Computed values

We ran GLLB-SC on ordered Ge1.5Si1.5N4 (space group C2, monoclinic) (uniaxial strain ∥ [100]: +0.5%) (remark: doubtful) and found that its hole mass (harmonic mean over directions) is 1.519 m_e. We ran PBEsol on HfAl2PbO6 (space group P4/mmm, tetragonal) (at a pressure of 6 GPa) and found that its hole mass (harmonic mean over directions) is 0.449 m_e. We ran r²SCAN on Al3In2BN6 (space group Cm, monoclinic) (remark: doubtful) and found that its hole mass (harmonic mean over directions) is 0.727 m_e. When Zr2PbCaO6 (space group P4/mmm, tetragonal) is calculated with PBE, the hole mass (harmonic mean over directions) is 0.509 m_e.